Computed values

Te$_4$AsP$_3$Se$_2$ [Cm, No. 8]
functional: RPA@r²SCAN
remark: doubtful: the cell and its end members may not have kept one structure
energy of mixing from Te2As2Se and Te2P2Se in the R-3m structure: -10.70 meV/atom

Te$_4$As$_3$PSe$_2$ [Cm, No. 8]
functional: PET-OMAD-S+D3(BJ) (machine-learned potential)
remark: doubtful: the cell and its end members may not have kept one structure
energy of mixing from Te2As2Se and Te2P2Se in the R-3m structure: 6.127 meV/atom